First-principles data

| Formula | Case | Theory | Remark | Result |
|---|---|---|---|---|
| an O vacancy with added 2 H near the interface of amorphous HfO2 on amorphous In3GaZn2O8 | 0.1 Å into the amorphous HfO2 from interface 1 | HSE06 | one site in one model; the passivant doesn't stay bonded at the defect | net spin magnetic moment in charge state +2 0.00 Bohr magnetons |
| Ru on W's site beside a vacancy of Se in free-standing monolayer 2H-WSe2 | - | HSE06 | such sites, shapes and spins missed their lab check | net spin polarization N_↑ − N_↓ in the -1 charge state 1 Bohr magnetons; nearest-neighbour Ru–Se distance in charge state -1 2.41 angstrom; Bader charge of Ru for the defect in charge state -1 0.19 e |
| N on Sb's site in free-standing monolayer antimonene (buckled honeycomb) | - | HSE06 | such sites, shapes and spins missed their lab check | net spin polarization N_↑ − N_↓ in the +1 charge state 1 Bohr magnetons; nearest-neighbour N–Sb distance in charge state +1 2.13 angstrom; Bader charge of N for the defect in charge state +1 -1.34 e; net spin polarization N_↑ − N_↓ in the 0 charge state 0.0 Bohr magnetons; nearest-neighbour N–Sb distance in charge state 0 2.13 angstrom; Bader charge of N for the defect in charge state 0 -1.46 e |
| h-BN (monolayer, free-standing), defect: I_N | - | HSE06 | such sites, shapes and spins missed their lab check | net spin polarization N_↑ − N_↓ in the +2 charge state 0.0 Bohr magnetons; nearest-neighbour I–B distance in charge state +2 2.35 angstrom; Bader charge of I for the defect in charge state +2 -0.16 e; net spin polarization N_↑ − N_↓ in the +1 charge state 1 Bohr magnetons; nearest-neighbour I–B distance in charge state +1 2.28 angstrom; Bader charge of I for the defect in charge state +1 -0.25 e |
| As dangling bond (backed by one Al, one Ga and one In) with added F near the interface of Al2O3 on As-terminated In0.5Ga0.5As(001) | 0.8 Å into the In0.5Ga0.5As from interface 2, the lower As-terminated (001) face of In0.5Ga0.5As against Al2O3 | HSE06 | one site in one model; the passivant doesn't stay bonded at the defect; the defect moves or rebonds away from this site | net spin magnetic moment in charge state -1 1 Bohr magnetons; d(F–Al), shortest bond of the F atom, q = -1 1.738 angstrom; intrinsic atomic orbital (IAO) partial charge of F in charge state -1 -0.59 e; highest Hirshfeld atomic spin density, on As, q = -1 0.68 Bohr magnetons |
| Si dangling bond (backed by three O) with added NH2 near the interface of SiO2 on the polar faces of 4H-SiC | 4.6 Å into the amorphous SiO2 from interface 1, the Si face, (0001), of 4H-SiC against SiO2 | HSE06 | one site in one model | net spin magnetic moment in charge state 0 0.00 Bohr magnetons |
| Ga on S's site in free-standing monolayer 2H-MoS2 | - | HSE06 | such sites, shapes and spins missed their lab check | net spin polarization N_↑ − N_↓ in the -1 charge state 2 Bohr magnetons; nearest-neighbour Ga–Mo distance in charge state -1 3.11 angstrom; Bader charge of Ga for the defect in charge state -1 0.38 e |
| Si dangling bond back-bonded to three O atoms near the SiO2/Si(111) interface | 4.8 Å into the amorphous SiO2 from interface 2 | HSE06 | one site in one model | net spin magnetic moment in charge state +1 0.00 Bohr magnetons; d(Si–O), shortest bond of the Si atom, q = +1 1.546 angstrom; intrinsic atomic orbital (IAO) partial charge of Si in charge state +1 1.91 e |
| N dangling bond (backed by three Si) with added H near the interface of Si3N4 on Si(111) | 5.1 Å into the amorphous Si3N4 from interface 1 | HSE06 | one site in one model | net spin magnetic moment in charge state 0 0.00 Bohr magnetons |
| an O vacancy near the interface of monoclinic HfO2(001) on amorphous SiO2 | 0.6 Å into the amorphous SiO2 from interface 1, at a site bonded to 1 Hf + 1 Si | HSE06 | one site in one model | net spin magnetic moment in charge state 0 0.00 Bohr magnetons; shortest distance between neighboring atoms across the vacancy, Si-Hf, charge state 0 2.82 angstrom |
| Se at the Sn site of monolayer SnSe in its puckered, phosphorene-type phase (free-standing) | - | HSE06 | the same atoms are lower as another defect; such sites, shapes and spins missed their lab check | net spin polarization N_↑ − N_↓ in the +2 charge state 0.0 Bohr magnetons; net spin polarization N_↑ − N_↓ in the +1 charge state 1 Bohr magnetons; net spin polarization N_↑ − N_↓ in the 0 charge state 0.0 Bohr magnetons; net spin polarization N_↑ − N_↓ in the -2 charge state 0.0 Bohr magnetons |
| a Ga vacancy with added H near the interface of amorphous Al2O3 on amorphous InGaZnO4 | 2.2 Å into the amorphous InGaZnO4 from interface 1 | HSE06 | one site in one model; the passivant doesn't stay bonded at the defect; its depth differs with its charge | net spin magnetic moment in charge state -1 1 Bohr magnetons; d(H–O), shortest bond of the H atom, q = -1 0.960 angstrom; intrinsic atomic orbital (IAO) partial charge of H in charge state -1 0.37 e; highest Hirshfeld atomic spin density, on O, q = -1 0.67 Bohr magnetons |
| N substituting for S in free-standing monolayer 1T-PtS2 | - | HSE06 | such sites, shapes and spins missed their lab check | net spin polarization N_↑ − N_↓ in the -1 charge state 0.0 Bohr magnetons; nearest-neighbour N–Pt distance in charge state -1 2.12 angstrom; Bader charge of N for the defect in charge state -1 -0.74 e |
| near-interfacial V_O in an amorphous SiO2/InGaZnO4 bilayer, both layers amorphous | 5.6 Å into the amorphous SiO2 from interface 1, at a site bonded to 2 Si | HSE06 | one site in one model | net spin magnetic moment in charge state +2 0.00 Bohr magnetons; d(Si–Si), shortest across the vacancy in the +2 charge state 5.07 angstrom |
| Se on S's site in free-standing monolayer MoSSe (Janus 2H) | - | HSE06 | such sites, shapes and spins missed their lab check | net spin polarization N_↑ − N_↓ in the 0 charge state 0.0 Bohr magnetons |
| Zn at the Ge site of monolayer GeS in its puckered, phosphorene-type phase (free-standing) | - | HSE06 | such sites, shapes and spins missed their lab check | net spin polarization N_↑ − N_↓ in the 0 charge state 0.0 Bohr magnetons; nearest-neighbour Zn–S distance in charge state 0 2.25 angstrom; Bader charge of Zn for the defect in charge state 0 0.94 e; net spin polarization N_↑ − N_↓ in the -1 charge state 1 Bohr magnetons; nearest-neighbour Zn–S distance in charge state -1 2.25 angstrom; Bader charge of Zn for the defect in charge state -1 0.85 e |
| interstitial H near the Si4O5N2/Si(001) interface | 0.5 Å into the Si from interface 2, bonded to 1 N at charge +1, bonded to 1 Si at charge -1 | HSE06 | one site in one model | net spin magnetic moment in charge state -1 0.00 Bohr magnetons; d(H–Si), shortest bond of the H atom, q = -1 1.62 angstrom; intrinsic atomic orbital (IAO) partial charge of H in charge state -1 -0.25 e |
| W adatom defect in free-standing monolayer MoTe2 (2H phase) | - | HSE06 | the same atoms are lower as another defect; such sites, shapes and spins missed their lab check | net spin polarization N_↑ − N_↓ in the +1 charge state 5 Bohr magnetons; nearest-neighbour W–Te distance in charge state +1 2.64 angstrom; z(W) − z(outer atomic plane), charge state q = +1 1.43 angstrom; Bader charge of W for the defect in charge state +1 0.52 e; net spin polarization N_↑ − N_↓ in the 0 charge state 6 Bohr magnetons; nearest-neighbour W–Te distance in charge state 0 2.72 angstrom |
| N DB with two Si back bonds and one Ga back bond near the Si3N4/GaN interfaces on the polar faces | 1.1 Å into the amorphous Si3N4 from interface 1, the Ga face, (0001), of GaN against Si3N4 | HSE06 | one site in one model | net spin magnetic moment in charge state 0 1 Bohr magnetons; d(N–Si), shortest bond of the N atom, q = 0 1.801 angstrom; intrinsic atomic orbital (IAO) partial charge of N in charge state 0 -0.76 e; highest Hirshfeld atomic spin density, on N, q = 0 0.60 Bohr magnetons |
| oxygen-vacancy–hydrogen complex near the interface of an amorphous HfO2 film on amorphous InGaZnO4 | 1.1 Å into the amorphous HfO2 from interface 1 | HSE06 | one site in one model; the passivant doesn't stay bonded at the defect; its depth differs with its charge | net spin magnetic moment in charge state +2 1 Bohr magnetons; d(H–O), shortest bond of the H atom, q = +2 0.964 angstrom; intrinsic atomic orbital (IAO) partial charge of H in charge state +2 0.39 e; highest Hirshfeld atomic spin density, on Hf, q = +2 0.31 Bohr magnetons |
| trivalent silicon defect (bonded to two Si and one O) capped with F near the (001) Si/Al2O3 interface | 0.6 Å into the Si from interface 1, the upper (001) face of Si against Al2O3 | HSE06 | one site in one model | net spin magnetic moment in charge state 0 0.00 Bohr magnetons; d(F–Si), shortest bond of the F atom, q = 0 1.601 angstrom; intrinsic atomic orbital (IAO) partial charge of F in charge state 0 -0.52 e |
| trivalent silicon center bonded to two Si and one O near the interface of (001) silicon with a SiO2 interlayer capped by HfO2 (model 2) | 0.6 Å into the Si from interface 4, the lower (001) face of Si against SiO2 | HSE06 | one site in one model | net spin magnetic moment in charge state +1 0.00 Bohr magnetons; d(Si–O), shortest bond of the Si atom, q = +1 1.597 angstrom; intrinsic atomic orbital (IAO) partial charge of Si in charge state +1 0.86 e |
| a vacancy of P beside a vacancy of P in the same plane in free-standing monolayer phosphorene | - | HSE06 | such sites, shapes and spins missed their lab check | net spin polarization N_↑ − N_↓ in the 0 charge state 0.0 Bohr magnetons; net spin polarization N_↑ − N_↓ in the -1 charge state 1 Bohr magnetons |
| substitutional P at a Si dangling-bond site back-bonded to three N atoms near the SiO2/Si3N4 interface | 6.8 Å into the amorphous Si3N4 from interface 1 | HSE06 | one site in one model | net spin magnetic moment in charge state +1 1 Bohr magnetons; d(P–N), shortest bond of the P atom, q = +1 1.637 angstrom; intrinsic atomic orbital (IAO) partial charge of P in charge state +1 1.39 e; highest Hirshfeld atomic spin density, on P, q = +1 0.49 Bohr magnetons |